First-principles data

r2SCAN+U gives CrGaRb2F6 (Fm-3m) a dNN(Cr–F) of 1.92 Å, a dNN(Ga–F) of 2.45 Å and a dNN(Rb–F) of 3.10 Å.

r²SCAN predicts that RhAgRbF6 (P312) has a Rb-site Vzz of -1.84 ×10²¹ V/m², a Rb quadrupolar asymmetry parameter ηQ of 0.00, a magnitude of the Rb quadrupole coupling constant of 5.94 MHz, a highest pure quadrupole resonance frequency of rubidium of 2.97 MHz, an Ag-site Vzz of 5.37 ×10²¹ V/m² and an Ag quadrupolar asymmetry parameter ηQ of 0.00.